formula & space group & theory & remark & result \\
\hline
Ca₂PtO₄ & No. 55 & r²SCAN & doubtful & hole mass (harmonic mean over directions) 2.080 m_e \\
RbLi₂VO₄ & No. 121 & r²SCAN & - & hole mass (harmonic mean over directions) 2.067 m_e \\
FrBa₂F₅ & No. 139 & MS0 & doubtful & hole mass (harmonic mean over directions) 4.045 m_e \\
magnesium tin nitride & No. 141 & WC & doubtful & hole mass (harmonic mean over directions) 0.885 m_e \\
Cs₂KInBr₄ & No. 10 & TASK & doubtful & hole mass (harmonic mean over directions) 1.618 m_e \\
LaScCN₂O₂ & No. 156 & mBEEF & doubtful & hole mass (harmonic mean over directions) 1.490 m_e \\
MgV₂I₆ & No. 12 & optPBE-vdW & doubtful & hole mass (harmonic mean over directions) 3.574 m_e \\
Hf₂SnPtSe₈ & No. 156 & EV93 & - & hole mass (harmonic mean over directions) 1.265 m_e \\
TiZrPtS6 & P3m1 & r2SCAN+D3(BJ) & - & hole mass (harmonic mean over directions) 1.300 m_e; shear modulus (Hill average) 30.54 GPa; Young's modulus (Hill average) 74.38 GPa; elastic constant C11 162.7 GPa; elastic constant C12 38.47 GPa \\
FrScSe2 & P63/mmc & AM05+SOC & - & hole mass (harmonic mean over directions) 0.410 m_e \\
InBiS₃ & No. 62 & AM05 & doubtful & hole mass (harmonic mean over directions) 1.043 m_e \\
LiLa2TaS4O2 & P1 & GGA-PBEsol & - & hole mass (harmonic mean over directions) 0.739 m_e; shear modulus (Hill average) 25.97 GPa; Young's modulus (Hill average) 68.81 GPa; Poisson's ratio (Hill average) 0.325; longitudinal speed of sound in a polycrystal 4.327 km/s \\
Rb₂Sr₂AsSb & No. 99 & TASK & - & hole mass (harmonic mean over directions) 1.430 m_e \\
Zn₃InAlSe₆ & No. 146 & optB88-vdW & - & hole mass (harmonic mean over directions) 0.564 m_e \\
PbHgSSe & No. 156 & mBJ & - & hole mass (harmonic mean over directions) 0.865 m_e \\
In6Te3Se2S & P1 & optB86b-vdW & - & hole mass (harmonic mean over directions) 0.236 m_e \\
Ga₄TeS₃Se₂ & No. 8 & WC & - & hole mass (harmonic mean over directions) 0.465 m_e \\
LiSr₂CuSb₂ & No. 187 & vdW-DF-C09 & - & hole mass (harmonic mean over directions) 0.118 m_e \\
BaSrLa₄Mg₂O₁₀ & No. 97 & r2SCAN+D3(BJ)-ATM & doubtful & hole mass (harmonic mean over directions) 1.077 m_e \\
CaTl2GeSe4 & I-42m & r²SCAN & - & hole mass (harmonic mean over directions) 0.524 m_e \\
Sr₂BiTaO₆ & No. 225 & r²SCAN & - & hole mass (harmonic mean over directions) 0.350 m_e \\
NaYSSe & No. 160 & TASK & - & hole mass (harmonic mean over directions) 0.654 m_e \\
GaPOS3 & P1 & TASK & doubtful & hole mass (harmonic mean over directions) 1.667 m_e \\
BaCaScTaO6 & F-43m & TASK & doubtful & hole mass (harmonic mean over directions) 1.301 m_e \\